According to PBEsol, the neutral Va<sub>V</sub> defect (6-fold site) in V<sub>3</sub>Ni<sub>4</sub>Si<sub>4</sub> (Immm) (33-atom supercell, elemental reference states) has a defect formation energy of 1.46 eV.
According to MACE-MPA-0+D3(BJ) (machine-learned potential), the neutral V<sub>Al</sub> defect (site 1 of 2) in Ga<sub>4</sub>Al<sub>3</sub>As<sub>7</sub> (C2) (28-atom supercell, elemental reference states) has a defect formation energy of 3.00 eV.
At the SevenNet-l3i5 (machine-learned potential) level, a neutral Si-on-Au antisite in YAuSi (Pnma) (24-atom cell, from the pure elements) (remark: doubtful: it relaxed to a cell whose proportions differ from the given one's by over 8%) shows a defect formation energy of 0.59 eV.
According to SevenNet-l3i5 (machine-learned potential), a neutral W-on-Nb antisite (site 3 of 3) in TaNb3W2C3 (P3m1) (36-atom cell, from the pure elements) has a defect formation energy of 0.62 eV.
According to PBEsol, the neutral H<sub>i</sub> defect in La<sub>6</sub>As<sub>2</sub>P<sub>3</sub>Se (P-1) (36-atom supercell, elemental reference states) has a defect formation energy of 0.12 eV.
According to r2SCAN+rVV10, the neutral Ge<sub>C</sub> defect (site 1 of 3) in Ge<sub>8</sub>Si<sub>5</sub>C<sub>3</sub> (Cm) (48-atom supercell, elemental reference states) has a defect formation energy of -1.80 eV.
At the PBEsol level, the neutral S<sub>B</sub> defect in SrYBS<sub>4</sub> (P2<sub>1</sub>/m) (28-atom supercell, elemental reference states) shows a defect formation energy of 3.60 eV.
According to PBEsol, the neutral Zn<sub>Cd</sub> defect (site 2 of 4) in Cd<sub>4</sub>ZnSTe<sub>4</sub> (Cm) (30-atom supercell, elemental reference states) has a defect formation energy of -0.05 eV.
According to HSE06, the neutral V<sub>Si</sub> defect (site 3 of 6) in Si<sub>5</sub>C (P-4m2) (C-rich environment, 48 atoms per supercell) (remark: doubtful: it includes the strain energy of another functional's geometry) has a defect formation energy of 2.95 eV.
According to r2SCAN+SOC, the neutral Va<sub>W</sub> defect (site 4 of 4) in V<sub>5</sub>W<sub>11</sub> (P4/mmm) (V-rich environment, 32 atoms per supercell) has a defect formation energy of 4.12 eV.
According to r2SCAN-L, the neutral V<sub>Rh</sub> defect in Ti<sub>2</sub>RhC (R-3m) (28-atom supercell, elemental reference states) (remark: doubtful: it includes the strain energy of another functional's geometry) has a defect formation energy of 2.34 eV.
According to BEEF-vdW, the neutral V<sub>Sc</sub> defect in ScPtPd<sub>2</sub> (P4/mmm) (32-atom supercell, elemental reference states) (remark: doubtful: it includes the strain energy of another functional's geometry) has a defect formation energy of 4.49 eV.
According to HSE06, a neutral Cu interstitial in CsKMg2Sb2 (P4mm) (24-atom cell, from the pure elements) (remark: doubtful: it includes the strain energy of another functional's geometry) has a defect formation energy of 1.92 eV.
At the r²SCAN level, the neutral Ca<sub>Ni</sub> defect (site 2 of 4) in Ca<sub>3</sub>YNi<sub>8</sub> (Cm) (36-atom supercell, elemental reference states) shows a defect formation energy of 2.40 eV.
According to PBEsol, the neutral V<sub>Sn</sub> defect in CsSn<sub>2</sub>Br<sub>5</sub> (Fmmm) (32-atom supercell, elemental reference states) has a defect formation energy of 2.42 eV.
According to HSE06, the neutral B<sub>i</sub> defect in CrPd<sub>14</sub>Ga (P4/mmm) (32-atom supercell, elemental reference states) (remark: doubtful: it includes the strain energy of another functional's geometry) has a defect formation energy of -1.36 eV.
According to PBEsol, the neutral K<sub>i</sub> defect in potassium hexabromoiridate (Fm-3m) (36-atom supercell, elemental reference states) has a defect formation energy of -2.49 eV.
At the HSE06 level, the neutral Na<sub>Bi</sub> defect in Na<sub>2</sub>AcBiSe<sub>4</sub> (P2/m) (32-atom supercell, elemental reference states) (remark: doubtful: it includes the strain energy of another functional's geometry) shows a defect formation energy of 1.39 eV.
At the PET-OMat-S (machine-learned potential) level, the neutral V<sub>Pd</sub> defect (site 1 of 5) in MgZr<sub>3</sub>Pd<sub>12</sub> (P4/mmm) (32-atom supercell, elemental reference states) shows a defect formation energy of 1.67 eV.
At the optB88-vdW level, the neutral V<sub>O</sub> defect in Sr<sub>2</sub>OPo (P4/nmm) (32-atom supercell, elemental reference states) (remark: doubtful: it includes the strain energy of another functional's geometry) shows a defect formation energy of 6.85 eV.
At the PBEsol level, the neutral Zn<sub>Hg</sub> defect (site 1 of 2) in HgZnSe<sub>2</sub> (P1) (32-atom supercell, elemental reference states) shows a defect formation energy of -0.87 eV.
According to HSE06, the neutral V<sub>In</sub> defect (site 5 of 7) in In<sub>7</sub>GaP<sub>7</sub>Sb (Cm) (32-atom supercell, elemental reference states) (remark: doubtful: it includes the strain energy of another functional's geometry) has a defect formation energy of 4.40 eV.
According to r²SCAN, the neutral Sn<sub>Pd</sub> defect (site 2 of 3) in Sr<sub>2</sub>Pd<sub>4</sub>Sn<sub>3</sub>As (P-4m2) (30-atom supercell, elemental reference states) has a defect formation energy of 0.88 eV.
At the LDA level, the neutral V<sub>Y</sub> defect (site 1 of 2) in Y<sub>2</sub>H<sub>2</sub>ClI<sub>3</sub> (P3m1) (32-atom supercell, elemental reference states) (remark: doubtful: it includes the strain energy of another functional's geometry) shows a defect formation energy of 8.95 eV.
According to r2SCAN-L, the neutral S<sub>i</sub> defect in soluble anhydrite (calcium sulphate) (P6<sub>4</sub>22) (54-atom supercell, elemental reference states) (remark: doubtful: it includes the strain energy of another functional's geometry) has a defect formation energy of 2.50 eV.
According to r²SCAN, a neutral Pt vacancy in FePtCu2 (P4mm) (32-atom cell, from the pure elements) has a defect formation energy of 2.10 eV.
According to MS-B86bl, the neutral V<sub>Au</sub> defect (site 3 of 3) in Pd<sub>3</sub>Au<sub>2</sub>Al (C2/m) (36-atom supercell, elemental reference states) (remark: doubtful: it includes the strain energy of another functional's geometry) has a defect formation energy of 1.29 eV.
At the PBEsol level, the neutral V<sub>Zr</sub> defect in ZrTi<sub>2</sub>N (Cmmm) (36-atom supercell, elemental reference states) shows a defect formation energy of 4.57 eV.
According to HSE06, the neutral V<sub>Al</sub> defect in PtAlO<sub>4</sub> (I4<sub>1</sub>md) (24-atom supercell, elemental reference states) (remark: doubtful: it includes the strain energy of another functional's geometry) has a defect formation energy of 13.80 eV.
According to MS1, the neutral Re<sub>W</sub> defect in W<sub>2</sub>MoReS<sub>8</sub> (Imm2) (24-atom supercell, elemental reference states) (remark: doubtful: it includes the strain energy of another functional's geometry) has a defect formation energy of 1.77 eV.
At the BEEF-vdW level, the neutral V<sub>Ge</sub> defect in Ti<sub>2</sub>Pd<sub>9</sub>Ge (P4/mmm) (48-atom supercell, elemental reference states) (remark: doubtful: it includes the strain energy of another functional's geometry) shows a defect formation energy of 1.61 eV.
According to HSE06, the neutral V<sub>Zr</sub> defect (next to 1 Sc, 12 Zn and 3 Zr) in ScZr<sub>3</sub>Zn<sub>8</sub> (P3m1) (36-atom supercell, elemental reference states) (remark: doubtful: it includes the strain energy of another functional's geometry) has a defect formation energy of 1.61 eV.